DFT results

crystal & symmetry & theory & result \\
\hline
Nb4CuSi & P4/mcc & DFT (r2SCAN) & wavelength of the dip in reflectivity 700 nm; dip reflectance 57 % \\
monoclinic Rb$_2$(PF$_6$)F$_2$ & C2/m & DFT (r2SCAN) & E(VB) − E(VB−1) in the spin channel of the valence-band maximum 0.23 eV; energy spacing ΔE between the α- and β-spin valence-band tops 0.48 eV \\
monoclinic C$_8$H$_5$Br$_2$NO$_4$ & P2$_1$/c & r2SCAN+rVV10 & mean Bader charge on carbon atoms 0.31 e; mean Bader charge on hydrogen atoms 0.09 e; mean Bader charge on oxygen atoms -0.82 e; mean Bader charge on nitrogen atoms 0.36 e; mean Bader charge on bromine atoms 0.01 e \\
C2H4N4S & P21/c & r2SCAN+rVV10 shifted to the HSE06 gap & a-axis refractive index at 589 nm 1.70; refractive index n$_b$ at 589 nm 2.00; index of refraction at 589 nm for light polarized perpendicular to the ab-plane 2.03 \\